crystal  symmetry  system  theory  remark  result
orthorhombic MoP2  Cmc2_1  -  vdW-DF2  doubtful: it includes the strain energy of another functional's geometry  enthalpy of formation -0.25 eV/atom
CrNbS3Se  -  2D sheet  GGA-PBEsol  -  net spin moment 0.39 μ_B/atom
B2 FeTi  -  neutral V_{Fe} center, titanium-rich, 32 atoms/cell  GGA-PBEsol  doubtful: it includes the strain energy of another functional's geometry  defect formation energy 1.13 eV
tetragonal CoCuNi  I4mm  -  GGA-PBE  -  volume 11.3 Å³/atom
rhombohedral AsGa2P (11-20) surface  R3m  7.8 Å thick  GGA-PBE  doubtful: it includes the strain energy of another functional's geometry  surface energy γ 0.63 J/m2
orthorhombic SiSn (001) surface  Pmma  hydrogen-terminated film, 12.1 Å thick  MACE-MPA-0 (machine-learned potential)  -  surface formation energy with respect to the bulk and H2 molecules 0.874 J/m2
rock-salt LaSb (001) surface  -  13.1 Å thick  PET-OMat-S (machine-learned potential)  -  surface energy γ 0.48 J/m2
W  -  film with its surfaces parallel to the (110) planes, approx. thickness 11 Å, Ti instead of the outermost W  GGA-PBEsol  -  mean density of states in a window of roughly ±0.2 eV centred on EF 1.167 states/eV per atom; spin polarisation of the electronic states near the Fermi level -3.25 %; largest atomic spin magnetic moment 0.244 μ_B